First-principles data

| Crystal | Space group | System | Theory | Remark | Result |
|---|---|---|---|---|---|
| trigonal ZrNb2MoS8 | #156 | neutral vacancy on the sulfur sublattice (V(S)) (site 6 of 8), 36-atom supercell, referenced to the pure elements | HSE06 | doubtful: it includes the strain energy of another functional's geometry | formation energy 2.82 eV |
| orthorhombic Ge2SeTe | #26 | two-dimensional (2D) nanosheet, 4-layer | rev-vdW-DF2 | doubtful: the cells may differ in a second way, such as a distortion that only some of them made, so their differences needn't come from the stated change | cleavage energy 0.40 J/m2 |
| LaCe5CoSn2 | Amm2 | - | AM05+SOC | - | density of states within about 0.4 eV of the Fermi level 3.375 states/eV per atom; largest spin moment on one atom 0.160 μB; largest orbital moment on one atom, in size 0.134 μB |
| monoclinic Cu3GaAl2Se6 | #5 | sulfur replacing selenium (S(Se)) (site 4 of 6), 1/12 substitution | PBE0 | - | theoretical widest gap near the Fermi level 2.663 eV; theoretical gap between filled and empty levels 2.663 eV |
| HfNbZn2 | P4/mmm | - | r2SCAN+SOC | - | density of states within about 0.4 eV of the Fermi level 0.564 states/eV per atom |
| rhombohedral Au4In2Sb(10-11) surface | #166 | 9.4 Å slab | PBEsol | - | surface energy 0.55 J/m2 |
| monoclinic Pt3SSe2Te3 | #8 | neutral antisite selenium on the tellurium sublattice (Se(Te)) (site 1 of 3), 27-atom supercell, referenced to the pure elements | MS2 | doubtful: it includes the strain energy of another functional's geometry | formation energy 0.10 eV |
| orthorhombic SrSiO3(010) surface | #33 | 16.9 Å slab | HLE17 | - | theoretical smallest direct gap 5.146 eV |